crystal & symmetry & case & theory & result \\
\hline
TlCuMn2Te4 & Imma, #74 & - & r2SCAN+rVV10 & V/N 26.9 Å^3/atom \\
Be2NH & Pna21, #33 & - & r²SCAN & V/N 7.5 Å^3/atom \\
PtAlSi & F-43m, #216 & - & r²SCAN & density ρ 8.52 g/cm3; energy of cohesion 5.44 eV/atom; density of states at the Fermi level 0.30 per eV per atom \\
OsN2Br2 & Fmm2 & - & rev-vdW-DF2 & net spin moment 0.00 Bohr magnetons per atom \\
low-temperature 4H-strontium manganite & - & - & GGA-PBEsol & net spin moment 0.00 Bohr magnetons per atom \\
Na2ZnSiTe4 & I-42m & - & HSE06 with spin-orbit coupling & calculated band gap 1.07 eV \\
Ca2Zn2SnN4 & R-3m, #166 & - & HSE & calculated minimum vertical gap between the valence and conduction bands 1.98 eV \\
HfMn2 & R-3m, #166 & - & r²SCAN & density ρ 10.26 g/cm3; energy relative to the most stable decomposition products 40 meV/atom; energy of cohesion 4.42 eV/atom; density of states at the Fermi level 0.63 per eV per atom \\
FeH2BO3(OH) & P-1 & - & r2SCAN+U+rVV10 & E_form -1.62 eV/atom \\
AlB3O6 & Imm2 & - & r²SCAN & calculated band gap 5.57 eV \\
ScSbO4 & I-4, #82 & - & HSE & calculated minimum vertical gap between the valence and conduction bands 5.55 eV; density ρ 2.34 g/cm3 \\
TaSCl3 & P-1, #2 & compare: mixture & GGA-PBEsol & GGA-PBEsol atomic volume 27.55 Å^3/atom; PBEsol formation enthalpy ΔH_f at 0 K -1.264 eV/atom \\